Computed values

Hf6NiSi2 (space group P-62m)
functional: r2SCAN
number of electrons in occupied 5d states per Hf atom: 3.1
Hf 5d-band center vs. EF (occupied states): -1.83 eV
number of electrons in occupied 3d states per Ni atom: 8.7
Ni 3d-band center vs. EF (occupied states): -2.76 eV
number of electrons in occupied 3p states per Si atom: 3.0
Si 3p-band center vs. EF (occupied states): -2.86 eV